Calculated properties

| compound | space group | system | theory | remark | result |
|---|---|---|---|---|---|
| monoclinic HgCu2SiSeTe3 | Cm, monoclinic | +1% (100) biaxial strain | MACE-MPA-0 (machine-learned potential) | - | strain energy per atom 1.560 meV/atom; avg. in-plane stress (+ = tension) 0.892 GPa |
| monoclinic Sn3Rh7 | C2/m, monoclinic | uniaxial strain ∥ [010]: -3% | MACE-MPA-0 (machine-learned potential) | - | strain energy per atom 5.915 meV/atom; σ_uniaxial (tensile > 0) -3.862 GPa |
| V4ZnAlC2 | P-6m2 | +1% uniaxial strain along [1-100] | CHGNet 0.3.0 (machine-learned potential) | - | strain energy per atom 0.579 meV/atom; σ_uniaxial (tensile > 0) 1.274 GPa |
| monoclinic Ni8Fe2Mn | C2/m, monoclinic | uniaxial strain ∥ [100]: +3.6% | PET-OMat-S (machine-learned potential) | - | strain energy per atom 8.037 meV/atom; σ_uniaxial (tensile > 0) 6.116 GPa |
| Ni2AgCu5 | C2/m | -1% biaxial strain in the (010) plane | r2SCAN meta-GGA | doubtful | strain energy per atom 2.012 meV/atom |
| monoclinic niobium diphosphide | C2/m, monoclinic | +2% (001) biaxial strain | GGA-PBEsol | - | strain energy per atom 11.62 meV/atom; avg. in-plane stress (+ = tension) 5.522 GPa |
| monoclinic Ag5SbS4 | C2/m, monoclinic | uniaxial [100] strain of +2%, laterally clamped | MACE-MPA-0 (machine-learned potential) | - | strain energy per atom 2.063 meV/atom; σ_uniaxial (tensile > 0) 1.568 GPa |
| zinc orthosilicate phase II | - | uniaxial strain ∥ [001]: -3% | PET-MAD-S 1.6 (machine-learned potential) | - | strain energy per atom 2.687 meV/atom; σ_uniaxial (tensile > 0) -2.490 GPa |
| tetragonal Li4Rb3KTe4 | I4mm, tetragonal | -1.5% equibiaxial strain in (001), other strain components zero | GGA-PBEsol | - | strain energy per atom 2.116 meV/atom; avg. in-plane stress (+ = tension) -0.766 GPa |
| La2YScO6 | P-6m2 | -1% uniaxial strain along [0001] | GGA-PBEsol | - | strain energy per atom 1.971 meV/atom; σ_uniaxial (tensile > 0) -3.151 GPa |
| MnP-type molybdenum monoarsenide | Pnma, orthorhombic | +2% (001) biaxial strain | CHGNet 0.3.0 (machine-learned potential) | - | strain energy per atom 3.550 meV/atom; avg. in-plane stress (+ = tension) 1.546 GPa |
| Rh2O3(II)-type diiron trioxide | - | -2.25% (100) biaxial strain | GGA-PBEsol | doubtful | strain energy per atom 16.77 meV/atom; avg. in-plane stress (+ = tension) -14.74 GPa |
| tetragonal Co8Cr | I4/mmm, tetragonal | uniaxial [100] strain of +2.4%, laterally clamped | MEAM (force field) | - | strain energy per atom 5.697 meV/atom; σ_uniaxial (tensile > 0) 6.654 GPa |
| hexagonal IrZr6Sb2 | P-62m, hexagonal | +1.2% (0001) biaxial strain | MACE-MPA-0 (machine-learned potential) | - | strain energy per atom 3.557 meV/atom; avg. in-plane stress (+ = tension) 2.146 GPa |
| tetragonal Co3Fe2Mn5 | P4/mmm, tetragonal | -2% (100) biaxial strain | MEAM (force field) | - | strain energy per atom 1.589 meV/atom; avg. in-plane stress (+ = tension) -0.740 GPa |
| CrPt2In | P4/mmm | +2.4% biaxial strain in the (001) plane | r2SCAN meta-GGA | doubtful | strain energy per atom 9.047 meV/atom |